Cu-doped ZnTe (F-43m, 5.6×10²⁰ cm⁻³, 3.12% of Zn sites substituted), periodic array of neutral dopants, at the undoped r2SCAN+rVV10 lattice, no spin-orbit coupling by LAK on r2SCAN geometries (remark: not checked against measurements) -> mean energy of the Cu d level in the valence band (above the valence band edge) -0.38 eV, bottom of the Cu d level in the valence band (above the valence band edge) -0.65 eV, top of the Cu d level in the valence band (above the valence band edge) -0.22 eV, filling of the Cu d level in the valence band 99 %, share on Cu of the Cu d level in the valence band 30 %